DFT-r2SCAN run on Sc4N (P4/mmm) finished: highest magnetic moment on any atom = 0.51 μ_B, magnetization = 0.29 T, magnitude of the spin polarization at the Fermi level = 6 %
DFT-r2SCAN run on Co4NiPt3 (I4/mmm, #139) finished: highest magnetic moment on any atom = 2.14 μ_B, magnetization = 1.14 T, magnitude of the spin polarization at the Fermi level = 57 %, energy by which FM order is favored over the best competing order = 79 meV per magnetic atom
r2SCAN+rVV10 run on CoScVS4 (Cm, #8) finished: highest magnetic moment on any atom = 2.17 μ_B, magnetization = 0.00 T, energy by which FM order is favored over the best competing order = -109 meV per magnetic atom
DFT-r2SCAN run on Ni2Pd3 (C2/m, #12) finished: highest magnetic moment on any atom = 1.05 μ_B, magnetization = 0.48 T, magnitude of the spin polarization at the Fermi level = 72 %, energy by which FM order is favored over the best competing order = 47 meV per magnetic atom
DFT-r2SCAN run on MnGeSi2N5 (P21/c, #14) finished: highest magnetic moment on any atom = 3.08 μ_B, magnetization = 0.00 T, energy by which FM order is favored over the best competing order = -218 meV per magnetic atom
DFT-r2SCAN run on AgZn2(PO4)2 (I4cm, #108) finished: highest magnetic moment on any atom = 0.41 μ_B, magnetization = 0.00 T, energy by which FM order is favored over the best competing order = -62 meV per magnetic atom
DFT-r2SCAN run on CrRu2Rh2 (Cmcm, #63) finished: highest magnetic moment on any atom = 2.52 μ_B, magnetization = 0.00 T, magnitude of the spin polarization at the Fermi level = 0.00 %, energy by which FM order is favored over the best competing order = -163 meV per magnetic atom
DFT-r2SCAN run on W2Co3Be (P63/mmc) finished: highest magnetic moment on any atom = 1.83 μ_B, magnetization = 0.98 T, magnitude of the spin polarization at the Fermi level = 34 %, energy by which FM order is favored over the best competing order = 21 meV per magnetic atom